binary-encounter-Bethe (BEB) theory on G0W0 levels//ωB97X-D3(BJ) predicts that gaseous BCl(NMe3) (name: chloro(trimethylamine)boron) (remark: not checked against measurements) has a σ_ion (total, electron impact, 8 eV) of 0.425 Å², a σ_ion (total, electron impact, 10 eV) of 1.13 Å², a σ_ion (total, electron impact, 12 eV) of 1.85 Å², a σ_ion (total, electron impact, 15 eV) of 3.50 Å², a σ_ion (total, electron impact, 20 eV) of 7.19 Å² and a σ_ion (total, electron impact, 30 eV) of 12.6 Å².
binary-encounter-Bethe (BEB) theory on G0W0 levels//ωB97X-D3(BJ) gives gaseous HfCp2Cl (name: chlorobis(cyclopentadienyl)hafnium) (remark: not checked against measurements) a σ_ion (total, electron impact, 8 eV) of 0.558 Å², a σ_ion (total, electron impact, 10 eV) of 1.52 Å², a σ_ion (total, electron impact, 12 eV) of 3.57 Å², a σ_ion (total, electron impact, 15 eV) of 7.62 Å², a σ_ion (total, electron impact, 20 eV) of 14.7 Å² and a σ_ion (total, electron impact, 30 eV) of 24.5 Å².
binary-encounter-Bethe (BEB) theory on G0W0 levels//ωB97X-D3(BJ) gives gaseous SiH2(NEtMe) (name: (ethylmethylamido)dihydridosilicon) (remark: not checked against measurements) a σ_ion (total, electron impact, 8 eV) of 0.121 Å², a σ_ion (total, electron impact, 10 eV) of 0.526 Å², a σ_ion (total, electron impact, 12 eV) of 1.10 Å², a σ_ion (total, electron impact, 15 eV) of 2.69 Å², a σ_ion (total, electron impact, 20 eV) of 6.25 Å² and a σ_ion (total, electron impact, 30 eV) of 11.3 Å².
binary-encounter-Bethe (BEB) theory on Hartree-Fock orbitals with an ωB97M-V threshold gives gaseous Y(allyl)3 (name: tris(allyl)yttrium) (remark: not checked against measurements) a σ_ion (total, electron impact, 8 eV) of 0.124 Å², a σ_ion (total, electron impact, 10 eV) of 1.58 Å², a σ_ion (total, electron impact, 12 eV) of 3.03 Å², a σ_ion (total, electron impact, 15 eV) of 5.75 Å², a σ_ion (total, electron impact, 20 eV) of 11.2 Å² and a σ_ion (total, electron impact, 30 eV) of 19.2 Å².
binary-encounter-Bethe (BEB) theory on G0W0 levels//ωB97X-D3(BJ) gives gaseous SiBr (name: bromosilylidyne radical) (remark: not checked against measurements) a σ_ion (total, electron impact, 8 eV) of 0.101 Å², a σ_ion (total, electron impact, 10 eV) of 0.525 Å², a σ_ion (total, electron impact, 12 eV) of 1.13 Å², a σ_ion (total, electron impact, 15 eV) of 2.73 Å², a σ_ion (total, electron impact, 20 eV) of 4.93 Å² and a σ_ion (total, electron impact, 30 eV) of 7.30 Å².
binary-encounter-Bethe (BEB) theory on Hartree-Fock orbitals with an ωB97M-V threshold predicts that gaseous Co(CO)(NO)(SMe2) (name: carbonyl(dimethyl sulfide)(nitrosyl)cobalt) (remark: not checked against measurements; its ionization threshold is unsure; spin-contaminated) has a σ_ion (total, electron impact, 8 eV) of 0.190 Å², a σ_ion (total, electron impact, 10 eV) of 0.548 Å², a σ_ion (total, electron impact, 12 eV) of 1.06 Å², a σ_ion (total, electron impact, 15 eV) of 2.13 Å² and a σ_ion (total, electron impact, 20 eV) of 4.84 Å².
binary-encounter-Bethe (BEB) theory on G0W0 levels//ωB97X-D3(BJ) predicts that gaseous BMeEt (name: ethyl(methyl)boron) (remark: not checked against measurements) has a σ_ion (total, electron impact, 8 eV) of 0.0924 Å², a σ_ion (total, electron impact, 10 eV) of 0.411 Å², a σ_ion (total, electron impact, 12 eV) of 0.722 Å², a σ_ion (total, electron impact, 15 eV) of 1.75 Å², a σ_ion (total, electron impact, 20 eV) of 4.47 Å² and a σ_ion (total, electron impact, 30 eV) of 8.28 Å².
binary-encounter-Bethe (BEB) theory on G0W0 levels//ωB97X-D3(BJ) predicts that gaseous Cu(nacnac)(OH2) (name: aqua(N,N'-dimethyl-2,4-pentanediiminato)copper) (remark: not checked against measurements) has a σ_ion (total, electron impact, 8 eV) of 0.660 Å², a σ_ion (total, electron impact, 10 eV) of 1.79 Å², a σ_ion (total, electron impact, 12 eV) of 3.24 Å², a σ_ion (total, electron impact, 15 eV) of 6.30 Å², a σ_ion (total, electron impact, 20 eV) of 12.8 Å² and a σ_ion (total, electron impact, 30 eV) of 22.2 Å².
binary-encounter-Bethe (BEB) theory on G0W0 levels//ωB97X-D3(BJ) predicts that gaseous In(Me-amd) (name: (N,N'-dimethylacetamidinato)indium) (remark: not checked against measurements) has a σ_ion (total, electron impact, 8 eV) of 0.146 Å², a σ_ion (total, electron impact, 10 eV) of 1.07 Å², a σ_ion (total, electron impact, 12 eV) of 2.19 Å², a σ_ion (total, electron impact, 15 eV) of 4.32 Å², a σ_ion (total, electron impact, 20 eV) of 8.65 Å² and a σ_ion (total, electron impact, 30 eV) of 14.8 Å².
binary-encounter-Bethe (BEB) theory on G0W0 levels//ωB97X-D3(BJ) gives gaseous Ir(iPr-amd)(C2H4) (name: (N,N'-diisopropylacetamidinato)(ethylene)iridium) (remark: not checked against measurements) a σ_ion (total, electron impact, 8 eV) of 0.891 Å², a σ_ion (total, electron impact, 10 eV) of 2.82 Å², a σ_ion (total, electron impact, 12 eV) of 5.00 Å², a σ_ion (total, electron impact, 15 eV) of 9.82 Å², a σ_ion (total, electron impact, 20 eV) of 19.2 Å² and a σ_ion (total, electron impact, 30 eV) of 32.1 Å².
binary-encounter-Bethe (BEB) theory on G0W0 levels//ωB97X-D3(BJ) gives gaseous ReMe4 (name: tetramethylrhenium) (remark: not checked against measurements) a σ_ion (total, electron impact, 8 eV) of 0.533 Å², a σ_ion (total, electron impact, 10 eV) of 1.29 Å², a σ_ion (total, electron impact, 12 eV) of 2.49 Å², a σ_ion (total, electron impact, 15 eV) of 5.14 Å², a σ_ion (total, electron impact, 20 eV) of 10.2 Å² and a σ_ion (total, electron impact, 30 eV) of 16.7 Å².
binary-encounter-Bethe (BEB) theory on G0W0 levels//ωB97X-D3(BJ) predicts that gaseous Fe(CO)4(NCMe) (name: (acetonitrile)tetracarbonyliron) (remark: not checked against measurements) has a σ_ion (total, electron impact, 8 eV) of 0.168 Å², a σ_ion (total, electron impact, 10 eV) of 0.802 Å², a σ_ion (total, electron impact, 12 eV) of 1.45 Å², a σ_ion (total, electron impact, 15 eV) of 2.54 Å², a σ_ion (total, electron impact, 20 eV) of 6.63 Å² and a σ_ion (total, electron impact, 30 eV) of 13.6 Å².